Simulation summary

| Compound | Case | Theory | Remark | Σq_Bader (gas-derived atoms, TS) [e] | sum of the Bader charges of the atoms from the gas phase (products adsorbed) [e] |
|---|---|---|---|---|---|
| amorphous SiO2 with 4.1 OH per nm² | etch step (*O)2SiF2 + PF5(g) → (*O)SiF3 + *OPF4 (PF5 breaking the Si-O back bond; once the site has reacted with 1 HF), at the Si that starts bonded to F at 1.57, F at 1.58, O at 1.59 and O at 1.61 Å, whose 1.59 Å bond breaks, 1.45 nm² cell | r2SCAN+rVV10 | one patch of a glass that a learned potential made; one site of one small amorphous model; the surface is metastable, as it has a lower form; charges from the smooth valence density | -0.12 | -0.13 |